| formula | symmetry | method | result |
|---|---|---|---|
| V2Rh3Pt3 | P-6m2 | DFT-r2SCAN | ε″ (interband, 0.5 eV) 87; ε″ (interband, 0.75 eV) 59; ε″ (interband, 1 eV) 45; ε″ (interband, 1.25 eV) 49; ε″ (interband, 1.5 eV) 52; ε″ (interband, 2 eV) 60 |
| Sr2CaYS4 | P2/m | DFT-r2SCAN | ε″ (interband, 0.5 eV) 0.13; ε″ (interband, 0.75 eV) 0.06; ε″ (interband, 1 eV) 1.7; ε″ (interband, 1.25 eV) 0.79; ε″ (interband, 1.5 eV) 0.46; ε″ (interband, 2 eV) 0.33 |
| Hf4PdC2 | Cmcm | DFT-r2SCAN | ε″ (interband, 3 eV) 8.8; ε″ (interband, 5 eV) 8.5 |
| Sr3Al2Sn3 | Cmcm | DFT-r2SCAN | ε″ (interband, 0.5 eV) 40; ε″ (interband, 0.75 eV) 26; ε″ (interband, 1 eV) 20; ε″ (interband, 1.25 eV) 17; ε″ (interband, 1.5 eV) 16; ε″ (interband, 2 eV) 19 |
| La3Pd3Zn8 | Immm | DFT-r2SCAN | ε″ (interband, 3 eV) 10; ε″ (interband, 5 eV) 6.5 |
| Ba2GeSi | Amm2 | DFT-r2SCAN | ε″ (interband, 0.5 eV) 13; ε″ (interband, 0.75 eV) 13; ε″ (interband, 1 eV) 16; ε″ (interband, 1.25 eV) 8.4; ε″ (interband, 1.5 eV) 7.7; ε″ (interband, 2 eV) 11 |
| ScNbAs2 | R3m | DFT-r2SCAN | ε″ (interband, 0.5 eV) 10; ε″ (interband, 0.75 eV) 8.3; ε″ (interband, 1 eV) 16; ε″ (interband, 1.25 eV) 30; ε″ (interband, 1.5 eV) 25; ε″ (interband, 2 eV) 17 |
| Ca4YAu5 | P4/mmm | DFT-r2SCAN | ε″ (interband, 0.5 eV) 48; ε″ (interband, 0.75 eV) 20; ε″ (interband, 1 eV) 9.2; ε″ (interband, 1.25 eV) 5.4; ε″ (interband, 1.5 eV) 4.4; ε″ (interband, 2 eV) 3.5 |